{"compound": "hexagonal V4GaPN2", "space_group": "P-6m2", "method": "r²SCAN", "magnetic moment [μB/atom]": 0.00}
{"compound": "tetragonal La5Rh2Bi", "space_group": "I4/mcm", "method": "r²SCAN", "magnetic moment [μB/atom]": 0.08}
{"compound": "monoclinic RbEu(NH2)3", "space_group": "C2/c", "method": "r²SCAN", "magnetic moment [μB/atom]": 0.63}
{"compound": "orthorhombic PuFe2GeC", "space_group": "Cmcm", "method": "r²SCAN", "magnetic moment [μB/atom]": 0.00}
{"compound": "Pu2Pd2In", "space_group": "P4/mbm", "method": "r²SCAN", "magnetic moment [μB/atom]": 0.00}
{"compound": "monoclinic SbH2Cl6", "space_group": "C2/c", "method": "r²SCAN+rVV10", "magnetic moment [μB/atom]": 0.00}
{"compound": "monoclinic C16H14CoN8", "space_group": "P2_1/c", "method": "r²SCAN+rVV10", "magnetic moment [μB/atom]": 0.08}
{"compound": "orthorhombic YMnGa4", "space_group": "Pmma", "method": "r²SCAN", "magnetic moment [μB/atom]": 0.00}
{"compound": "CsCo2PaO6", "space_group": "Cmcm", "method": "r²SCAN+U", "magnetic moment [μB/atom]": 0.00}
{"compound": "tetragonal WNi14Ge", "space_group": "P4/mmm", "method": "r²SCAN", "magnetic moment [μB/atom]": 0.00}
{"compound": "monoclinic Cs2RbNpBr6", "space_group": "P2_1/c", "method": "r²SCAN+rVV10", "magnetic moment [μB/atom]": 0.40}
{"compound": "monoclinic CsCoPuCl6", "space_group": "C2", "method": "r²SCAN+U", "magnetic moment [μB/atom]": 0.22}
{"compound": "MnNb2Te6", "space_group": "C2/m", "method": "r²SCAN+rVV10", "magnetic moment [μB/atom]": 0.00}
{"compound": "Ni3(BO3)2", "space_group": "Pnnm", "method": "r²SCAN+U", "magnetic moment [μB/atom]": 0.00}
{"compound": "trigonal SrInIrO6", "space_group": "P-31c", "method": "r²SCAN", "magnetic moment [μB/atom]": 0.22}
{"compound": "orthorhombic VPtSi", "space_group": "Pnma", "method": "r²SCAN", "magnetic moment [μB/atom]": 0.00}
{"compound": "cubic Rb2MnGeBr6", "space_group": "Fm-3m", "method": "r²SCAN+U+rVV10", "magnetic moment [μB/atom]": 0.00}
{"compound": "monoclinic Zr3Au4Ga2", "space_group": "C2/m", "method": "r²SCAN", "magnetic moment [μB/atom]": 0.00}
{"compound": "Li2MnO2F", "space_group": "P-1", "method": "r²SCAN+U", "magnetic moment [μB/atom]": 0.00}
{"compound": "orthorhombic Ti8IrAl2", "space_group": "Immm", "method": "r²SCAN", "magnetic moment [μB/atom]": 0.00}
{"compound": "orthorhombic BaVOF4", "space_group": "Pca2_1", "method": "r²SCAN+U", "magnetic moment [μB/atom]": 0.14}
{"compound": "rhombohedral Ca6EuO(PO4)4", "space_group": "R-3m", "method": "r²SCAN", "magnetic moment [μB/atom]": 0.25}
{"compound": "tetragonal Sr3FeMoO7", "space_group": "I4mm", "method": "r²SCAN+U", "magnetic moment [μB/atom]": 0.00}
{"compound": "cubic K4NaMg3F12", "space_group": "Im-3m", "method": "r²SCAN", "magnetic moment [μB/atom]": 0.05}